Computed values

Compound & Case & Method & Remark & NQCC C_Q for ¹⁷O [MHz] \\
\hline
amorphous gallium-zinc oxide (1:2 Ga:Zn) & O atom (bonded to 1 Ga and 2 Zn at 1.83 to 1.94 Å), defect-free, quenched sample 3 & LAK on r2SCAN geometries & such values missed their lab check; a learned potential made the glass & 4.01 \\
amorphous gallium-zinc oxide (1:1 Ga:Zn) & O atom (bonded to 1 Ga and 2 Zn; 3.39 Å from the defect) at an O vacancy (charge 0; the missing O was bonded to 2 Ga and 1 Zn; nearest metals Ga at 1.5 Å, Ga at 1.7 Å, Ga at 3.5 Å, Ga at 3.6 Å and Zn at 3.6 Å) & HSE06 on r2SCAN geometries & such values missed their lab check; a learned potential made the glass; includes a lasting rearrangement of the glass & 4.76 \\
amorphous indium-zinc oxide (5:1 In:Zn) & O atom (bonded to 3 In at 2.06 to 2.20 Å), defect-free, quenched sample 3 & LAK on r2SCAN geometries & such values missed their lab check; a learned potential made the glass & 3.64 \\
amorphous indium-gallium oxide (1:5 In:Ga) & O atom (bonded to 3 Ga at 1.88 to 2.06 Å), defect-free, quenched sample 5 & LAK on r2SCAN geometries & such values missed their lab check; a learned potential made the glass & 2.87 \\